First-principles data

harmonic transition-state theory on rev-vdW-DF2 run on elementary step CCCH₂CH₂C(O)O* + * → CCCH₂CHC(O)O* + H* on Ir(100) (remark: this method missed its lab check on barriers) finished: decadic logarithm of the forward rate coefficient in s⁻¹ at 200 °C = 4.0, decadic logarithm of the forward rate coefficient in s⁻¹ at 300 °C = 5.5, decadic logarithm of the forward rate coefficient in s⁻¹ at 400 °C = 6.6, base-10 logarithm of the per-site reverse rate constant in s⁻¹ at 300 °C and unit coverages = 5.1
harmonic transition-state theory on RPBE//rev-vdW-DF2 run on reaction Ru(Me-amd)2(CO)2* + O* → Ru(Me-amd)(CO)2* + CH3NC(CH3)(O)NCH3* on Ru(0001), Me-amd: N,N'-dimethylacetamidinate (remark: the saddle is only one stage's, and another may be higher; the barrier may be far too high, as the path may not begin at the reactant's lowest pose; DFT didn't follow the whole path) finished: base-10 logarithm of the per-site forward rate constant in s⁻¹ at 200 °C and unit coverages = -9.7, base-10 logarithm of the per-site forward rate constant in s⁻¹ at 300 °C and unit coverages = -5.8, base-10 logarithm of the per-site forward rate constant in s⁻¹ at 400 °C and unit coverages = -3.0
harmonic transition-state theory on optB88-vdW//rev-vdW-DF2 run on HCOOH* dissociation to HCOO* + H* on CH₂CHCH₂/Rh(211) with 2.8 CH₂CHCH₂ species/nm², lateral cell area: 1.07 nm² (remark: the same calculation in rev-vdW-DF2 missed its lab check on clean surfaces' barriers) finished: decadic logarithm of the forward rate coefficient in s⁻¹ at 200 °C = 11.9, decadic logarithm of the forward rate coefficient in s⁻¹ at 300 °C = 12.1, decadic logarithm of the forward rate coefficient in s⁻¹ at 400 °C = 12.3, base-10 logarithm of the per-site reverse rate constant in s⁻¹ at 300 °C and unit coverages = 5.1
harmonic transition-state theory on optB88-vdW//rev-vdW-DF2 run on CH₃CH₂I* dissociation to CH₃CHI* + H* on C₆H₆/Mo(110) with 1.7 C₆H₆ species/nm², lateral cell area: 1.75 nm² (remark: the same calculation in rev-vdW-DF2 missed its lab check on clean surfaces' barriers; only an estimate, as no saddle converged; may be too fast, as any rise to the separated fragments isn't counted; a reactant or product has no intact minimum; further bonds break past the saddle) finished: decadic logarithm of the forward rate coefficient in s⁻¹ at 200 °C = 9.5, decadic logarithm of the forward rate coefficient in s⁻¹ at 300 °C = 9.8, decadic logarithm of the forward rate coefficient in s⁻¹ at 400 °C = 10.0